{"formula": "o-HfO2", "sg": "No. 29", "case": "Al–vacancy defect pair (Al(Hf)–V(O)), charge +2, spin 1/2, on the O site with 4 Hf at a mean 2.18 Å, about C1 symmetry, nucleus: Hf with 7 O at 2.04 to 2.50 Å, 2.5 Å from the atom with the most spin", "xc": "DFT-HSE06", "remark": "the electron may be partly the host's own; the isotropic part lacks core polarization", "isotropic hyperfine coupling constant of ¹⁷⁷Hf [MHz]": -8.32, "dipolar ¹⁷⁷Hf hyperfine coupling constant T (A∥ = a_iso + 2T) [MHz]": 0.33}
{"formula": "hafnon (HfSiO4)", "case": "B–P defect pair (B(Si)–P(Si)), charge +1, spin 1/2, about Cs symmetry, nucleus: Hf with 8 O at 2.09 to 2.36 Å, 2.36 Å from the atom with the most spin", "xc": "DD-PBE0 on HSE06 geometries", "remark": "the isotropic part lacks core polarization", "isotropic hyperfine coupling constant of ¹⁷⁷Hf [MHz]": -10.6, "dipolar ¹⁷⁷Hf hyperfine coupling constant T (A∥ = a_iso + 2T) [MHz]": -0.52}
{"formula": "hafnium zirconium oxide (HfZrO4)", "sg": "No. 7", "case": "Mg–Ta defect pair (Mg(Hf)–Ta(Hf)), polar orthorhombic phase, Hf and Zr in alternate (001) planes, charge -2, spin 1/2, about C1 symmetry, nucleus: Hf with 7 O at 2.04 to 2.27 Å, 3.8 Å from the atom with the most spin", "xc": "DD-PBE0 on HSE06 geometries", "remark": "hardly checked against measurements for such a metal; the isotropic part lacks core polarization", "isotropic hyperfine coupling constant of ¹⁷⁷Hf [MHz]": 2.10, "dipolar ¹⁷⁷Hf hyperfine coupling constant T (A∥ = a_iso + 2T) [MHz]": 0.36}
{"formula": "low quartz (SiO2)", "case": "Hf–Zr defect pair (Hf(Si)–Zr(Si)), charge +1, spin 1/2, about C1 symmetry, nucleus: Hf with 4 O at 1.90 to 2.08 Å, part of the defect, 2.08 Å from the atom with the most spin", "xc": "r2SCAN on HSE06 geometries", "remark": "the isotropic part lacks core polarization", "isotropic hyperfine coupling constant of ¹⁷⁷Hf [MHz]": -25.9, "dipolar ¹⁷⁷Hf hyperfine coupling constant T (A∥ = a_iso + 2T) [MHz]": 4.33}